DFT results

crystal & space group & case & method & result \\
\hline
L12 Rh$_{3}$Ta & Pm$\bar{3}$m & Al-for-Rh substitution (AlRh), 16.7% Al doping & r²SCAN+SOC & near-Fermi-level density of states (DOS, window half-width ≈ 0.4 eV) 0.494 states/eV per atom \\
AuSb & R$\bar{3}$m & Bi-for-Sb substitution (BiSb), on 1 of 14 sublattice sites & DFT (PBEsol) & near-Fermi-level density of states (DOS, window half-width ≈ 0.4 eV) 0.439 states/eV per atom \\
Ir$_{2}$Ru$_{2}$La$_{2}$AsP$_{3}$ & C2 & - & r2SCAN meta-GGA & near-Fermi-level density of states (DOS, window half-width ≈ 0.4 eV) 0.449 states/eV per atom; ΔE$_{mix}$ vs. I$\bar{4}$m2 LaRuIrAs$_{2}$ and I$\bar{4}$m2 LaRuIrP$_{2}$ -2.140 meV atom⁻¹ \\
MnPt4Ni5 & P4/m & neutral Ni vacancy (next to 4 Ni and 8 Pt), 30-atom cell & optPBE-vdW & near-Fermi-level density of states (DOS, window half-width ≈ 0.4 eV) 1.347 states/eV per atom; near-E$_{F}$ spin polarization -12.30 %; total spin moment per cell 21.12 Bohr magnetons; maximum local spin moment 3.335 Bohr magnetons \\